1. Al$_{4}$AsSb$_{3}$ (R3m, #160), biaxially strained by +1% in the (0001) plane: PBE0 calculated E$_{g}$ 1.71 eV
2. Ta$_{2}$CSi (Pmc2$_{1}$, #26): r2SCAN electronic DOS in a window of about ±0.2 eV centered on the Fermi energy 0.292 states/eV per atom
3. Be2Cr (P63/mmc), -2.4% biaxial strain in the (10-10) plane, other dimensions held: PBEsol (remark: doubtful) electronic DOS in a window of about ±0.4 eV centered on the Fermi energy 0.363 states/eV per atom
4. InGaAs$_{2}$ (R$\bar{3}$m, #166), biaxially strained by +1.6% in the (0001) plane: PBEsol electronic DOS in a window of about ±0.2 eV centered on the Fermi energy 0.556 states/eV per atom, Fermi-surface average of v$_{F}$ 7.731 10⁵ m/s
5. In$_{3}$GaAs$_{4}$ (P$\bar{4}$3m, #215): PET-OMAD-S (machine-learned potential) Vickers hardness H$_{V}$ from an empirical formula 4.068 GPa, polycrystalline P-wave velocity 4.072 km/s, transverse elastic wave velocity in the polycrystal 2.208 km/s, Debye temperature (elastic) 245.1 K
6. HfSiO4 (I41/amd), +3.38% shear strain between [100] and [001]: optB88-vdW calculated direct gap E$_{g}$,dir 5.703 eV
7. InGa$_{3}$S$_{4}$ (P3m1, #156): PBE+D3(BJ) E$_{f}$ -0.68 eV per atom
8. GeSi7C8 (P3m1): PBE hole effective mass m$_{h}$* harmonically averaged over directions 0.631 m0
9. LaLuY2O6 (P3m1): MACE-MPA-0 (machine-learned potential) volume 14.2 A^3/atom
10. B20 ruthenium monosilicide, biaxially strained by +2.4% in the (001) plane: LDA volume 13.1 A^3/atom
11. Fe7Ni (Cmmm): PET-OMat-S (machine-learned potential) volume 11.4 A^3/atom
12. diplatinum silicide (I4/mmm, #139), biaxially strained by +2.4% in the (110) plane: MACE-MPA-0 (machine-learned potential) (remark: doubtful; without LO-TO splitting) maximum zone-center phonon frequency (no LO-TO splitting) 294 cm⁻¹
13. LiPt2 (Fd-3m): PBE (remark: without LO-TO splitting) maximum zone-center phonon frequency (no LO-TO splitting) 264 cm⁻¹
14. Ga$_{2}$AlN$_{3}$ (P3m1, #156), biaxially strained by +1.5% in the (0001) plane: PBEsol electron effective mass 0.21 m0
15. Ge3N4 (P31c), -1.5% uniaxial strain along [1-100]: PBEsol unit-cell parameter a 8.143 Å, lattice parameter c 5.966 Å, mass density 5.258 g/cm^3, average nearest-neighbor distance 1.831 Å, minimum first-shell coordination distance d$_{min}$ of N 1.822 Å, maximum first-shell N–neighbour separation r$_{max}$ 1.850 Å; vs measured: unstrained Ge3N4 (α, P31c): a = 8.196, c = 5.93 Å, density = 5.25 g/cm³
16. Mn3TeO6 (R-3): TPSS (remark: not the ground state) magnetic moment per atom 1.50 μ_B/atom